First-principles data

WC run on LiAg2PCl6 (R3, no. 146) finished: calculated direct band gap = 2.837 eV